Calculated properties

Formula & System & Method & Remark & Result \\
\hline
scandium substituted for aluminum at the coincidence-site-lattice (CSL) interface of Al₃Sc(111) and Ru(0001) & 1 antisite/0.87 nm², supercell matching 3:13 surface cells, rotation θ = 16.1°, ε(Ru) = 2.7%, 2.7% & RPBE & the same calculation in r2SCAN missed its lab check; an idealized interface, with no sites tried inside the Ru; the conductor would break within itself first & Rice-Wang change in the work of separation per antisite atom (negative if embrittling) (antisite atom on the Al3Sc fracture surface) 0.03 eV \\
zinc(II) oxide & oxygen-site nitrogen next to hydrogen in an interstitial position, lowest-energy configuration for each charge state & DD-r²SCAN & not checked against measurements & lowest principal value of the elastic dipole (positive if it expands the crystal) (charge +1, Fermi level at the valence band top) 7.4 eV; middle principal value of the elastic dipole (positive if it expands the crystal) (charge +1, Fermi level at the valence band top) 8.7 eV; highest principal value of the elastic dipole (positive if it expands the crystal) (charge +1, Fermi level at the valence band top) 10.4 eV \\
amorphous TiO₂ with 4.1×10¹⁴ OH/cm² & reaction Ru(tmm)(CO)3 → Ru(tmm)(CO)2* + CO (Ru(tmm)(CO)3 = tricarbonyl(trimethylenemethane)ruthenium) at a full inhibitor layer of acetylacetone (enol) (bound by Hacac + OH* → C5H7O2* + H2O; 2.0 per nm²), 1.46 nm² surface unit cell, gas-phase pressure of 10 Pa & transition-state theory on r²SCAN+rVV10 & not checked against measurements; an unconfirmed saddle; one patch of a glass that a learned potential made; with estimated vibrations & log10 of the net rate per site in s⁻¹, ignoring competing reactions (150 °C) -16.7; log10 of the net rate per site in s⁻¹, ignoring competing reactions (250 °C) -13.7; log10 of the net rate per site in s⁻¹, ignoring competing reactions (350 °C) -11.6 \\
bare Cu(111) & intact adsorbed SiH3, coverage 1.14 per nm² & r²SCAN on r²SCAN+rVV10 geometries & - & work function with the adsorbate 4.74 eV \\
β-Si₃N₄(0001) surface with 6.0 OH and 6.0 NH groups per nm² & C atom (in C8H25HfN4; bonded to 3 H and N; C-N 1.44 Å; one of 6 alike) of reacted Hf(NMe2)4 (turned into C8H25HfN4 (with H from the slab, on O)), at a coverage of 0.67/nm² & HSE06 ΔSCF on r²SCAN+rVV10 geometries & not checked against measurements; the surface is metastable, as it has a lower form; other products may be lower & core-level C 1s binding-energy shift (relative to C bonded to 3 H and N in gaseous Hf(NMe2)4) -0.29 eV \\
gas-phase reaction RuOCl₂⁻ → RuOCl + Cl⁻ & - & ωB97M-V//ωB97X-D3(BJ) & not checked against measurements; a ground state's spin is unsure & dissociation energy at 0 K 3.00 eV \\
gaseous SiMe2Et & name: ethyldimethylsilicon & binary-encounter-Bethe (BEB) theory on Hartree-Fock orbitals with an ωB97M-V threshold & not checked against measurements & total electron-impact ionization cross section at 8 eV 0.213 Å²; total electron-impact ionization cross section at 10 eV 0.641 Å²; total electron-impact ionization cross section at 12 eV 1.11 Å²; total electron-impact ionization cross section at 15 eV 2.35 Å²; total electron-impact ionization cross section at 20 eV 5.84 Å²; total electron-impact ionization cross section at 30 eV 10.7 Å² \\
interstitial Sr atom in amorphous hydrogenated silicon carbonitride, a-SiCN:H, containing 39 at.% H & defect charge 0, ensemble average over cells & r2SCAN & not checked against measurements; the glass is a bond-switching model; a lower path may be missing & barrier to migrate 10 Å from its lowest site 2.63 eV \\
the aqueous cleavage of the Si-N bond of Si(OSiH3)2(NH2)-NHSiH3 (a cluster model of silicon oxynitride) by F⁻ & 3 further explicit waters, etchant at 1 mol/L, an alternative to the lowest path found, associative path & PBE0-D3(BJ)/SMD//B3LYP-D4 & this method missed its lab check; ωB97M-V's Si-N barriers are far below those from measured etch rates & Gibbs energy barrier at 25 °C (largest rise from the reactants or any minimum reached first) 89.2 kJ/mol \\
restructured bare (010) surface of β-Ga₂O₃ following adsorption of 2.9 molecules of HBr per square nanometer & 1.37 nm² slab cell & r²SCAN+rVV10 & - & mean Bader charge (added Br bonded to 1 Ga) -0.54 e; mean Br-Ga bond length (added Br bonded to 1 Ga) 2.306 Å \\
a-InGaZnO (In:Ga:Zn = 4:2:3) & O atom (neighbours Ga at 1.87 Å (which has 4 O), Zn at 2.04 Å (4 O), In at 2.19 Å (6 O), In at 2.23 Å (6 O); 2.38 Å from the defect) at interstitial H (charge -1; as H on metal; nearest metals In at 1.8 Å, Zn at 1.8 Å, Ga at 2.8 Å, In at 2.9 Å and Zn at 3.0 Å) & HSE06 on r²SCAN geometries & such values missed their lab check; a learned potential made the glass; usually not the lowest form at this charge & quadrupole coupling C_Q of ¹⁷O -1.80 MHz; field-gradient asymmetry η 0.47 \\
P substituting for Al at the Σ5 (310)[001] symmetric tilt grain boundary in CsCl-type RhAl & one solute atom per 0.84 nm² & r2SCAN & not checked against measurements; the solute relaxes over 1 Å off that site & segregation energy from a substitutional site in bulk RhAl (negative if bound) (most stable site) -1.66 eV \\